DFT results

compound  space group  system  experimental value  functional  result
CdSnTe2  P4/mmm, #123  -  -  r2SCAN meta-GGA  C13 20.80 GPa; C33 105.5 GPa; C44 17.04 GPa; ν (Hill average) 0.283; vL (polycrystal) 3.483 km s⁻¹; transverse wave speed cT in a polycrystalline solid 1.917 km s⁻¹
Ru7Ir3  P-6m2, #187  -  -  r2SCAN meta-GGA  N(E) within ~0.2 eV of EF 0.756 states/eV per atom
NbW2Mo8  C2/m, #12  +2.4% (001) biaxial strain  -  DFT (PBEsol)  N(E) within ~0.4 eV of EF 0.586 states/eV per atom; strain energy per atom 22.51 meV/atom; mean in-plane stress σ∥ (positive = tensile) 9.828 GPa
RuFe3Ga4  P4/mmm, #123  -  -  PET-OMat-S (machine-learned potential)  Hill-averaged shear modulus GH 45.50 GPa; Young's modulus (Voigt–Reuss–Hill average) 121.5 GPa; C11 130.0 GPa; C12 94.51 GPa; C13 126.8 GPa; C33 254.7 GPa
TiNi2Si6  P-3m1, #164  -  -  MACE-MPA-0 (machine-learned potential)  formation energy per atom -0.34 eV atom⁻¹
antifluorite dimagnesium silicide  -  +1.6% [111] uniaxial strain  unstrained Mg2Si (antifluorite, Fm-3m): band gap = 0.77 eV (0 K, indirect)  HSE06@PBE  theoretical E_gap 0.56 eV
LiNbIrTl  F-43m, #216  -  -  PET-OMAD-S (machine-learned potential)  formation energy per atom -0.15 eV atom⁻¹
SrCaLa2Ag2Se6  Pm, #6  -  -  r2SCAN meta-GGA  formation energy per atom -1.77 eV atom⁻¹
Fe3Al5  P4/mmm, #123  -  -  r2SCAN meta-GGA  frequency of the lowest Γ-point optical mode (negative values denote imaginary frequencies) 142.7 cm⁻¹
ZrSc5AlAs2  Amm2, #38  -  -  HSE06 hybrid DFT  formation energy per atom -0.81 eV atom⁻¹
VTeS  P2/m, #10  ferromagnetic  -  DFT-LDA  N(E) within ~0.4 eV of EF 0.734 states/eV per atom; DOS spin polarization near EF 4.21 %; highest spin moment of any atom 0.555 Bohr magnetons
Sb4As2TeS3  Cm  +1.6% uniaxial strain along [010]  -  r²SCAN+D3(BJ)  strain energy per atom 1.350 meV/atom; uniaxial stress (tension positive) 1.040 GPa